Task: estimate the SCAN result for InGaPSb (space group Cc) (remark: doubtful: it includes the strain energy of another functional's geometry).
Answer: alloy formation enthalpy from the I-42d parent compounds In2PSb and Ga2PSb 8.443 meV atom⁻¹